1. CaLaBi in Cmm2, superlattice with 2/2 periodicity: DFT (PBEsol) mean atomic volume 32.6 Å³ per atom
2. HfTiGe₂Si₂ in F222, superlattice with 1/1 periodicity: revPBE mean atomic volume 16.5 Å³ per atom